With PET-OMat-S (machine-learned potential), we obtain for the Ni-In compound NiIn4 [#221] a ΔEf of -0.01 eV per atom.
With PBEsol, we obtain for CuGeF6 [#2] a ΔEf of -2.07 eV per atom.
With r2SCAN, we obtain for the K-Pb-Sn-Bi compound K2PbSnBi2 [#156] a ΔEf of -0.36 eV per atom.
Calculations on the Nb-Pd compound NbPd [#51] with LDA yield a ΔEf of -0.32 eV per atom.
Calculations on lanthanum cobalt silicide (LaCoSi3) [#107] with LDA yield a ΔEf of -0.69 eV per atom.
With PBEsol, we obtain for yttrium cobalt rhodium germanide (Y2CoRh2Ge) [#12] a ΔEf of -0.73 eV per atom.
Calculations on GaAl3As2Sb2 [#156] with r2SCAN yield a ΔEf of -0.36 eV per atom.
Calculations on platinum zinc selenide (Pt5ZnSe) [#123] with r2SCAN+rVV10 yield a ΔEf of -0.19 eV per atom.
Calculations on zinc palladium phosphide (ZnPdP) [#216] with RPA@r2SCAN yield a ΔEf of -0.19 eV per atom.
With PET-OMat-S (machine-learned potential), we obtain for the La-Ag-Cu compound La2AgCu3 [#25] a ΔEf of -0.23 eV per atom.
With PBEsol, we obtain for Na3LaO3 [Pm-3m] a ΔEf of -2.09 eV per atom.
With SevenNet-0 (machine-learned potential), we obtain for ZrPt2Cu [I4/mmm] a ΔEf of -0.80 eV per atom.
With r2SCAN, we obtain for M-LiTa3O8 a ΔEf of -3.04 eV per atom.
Calculations on barium manganese tin antimonide (BaMnSnSb) [#63] with HSE06 yield a ΔEf of -0.57 eV per atom.
With PET-OMAD-S (machine-learned potential), we obtain for lanthanum niobium sulfide (LaNbS4) [#88] a ΔEf of -1.25 eV per atom.
With MACE-MPA-0 (machine-learned potential), we obtain for strontium gold phosphide (Sr2AuP) [#166] a ΔEf of -0.90 eV per atom.
With HSE06, we obtain for Mg3Y2Hf [P4/mmm] (remark: doubtful: it includes the strain energy of another functional's geometry) a ΔEf of 0.00 eV per atom.
Calculations on MgCd3Te3Se [#160] with PBEsol yield a ΔEf of -0.54 eV per atom.
With PET-MAD-S 1.6 (machine-learned potential), we obtain for Cd2Pb2AsP2Sb [#5] a ΔEf of 0.01 eV per atom.
With r2SCAN, we obtain for sodium lithium selenide (NaLiSe) [#166] a ΔEf of -1.23 eV per atom.
Calculations on Pb5S2Se3 [#139] with r2SCAN+rVV10+SOC yield a ΔEf of -0.58 eV per atom.
With RPA@r2SCAN, we obtain for B19 MoRh [Pmma] a ΔEf of -0.21 eV per atom.
With RPA@r2SCAN, we obtain for PbGeS2 [#38] a ΔEf of -0.46 eV per atom.
Calculations on HfZr3C2N2 [Pmmm] with PET-MAD-S 1.6 (machine-learned potential) yield a ΔEf of -1.58 eV per atom.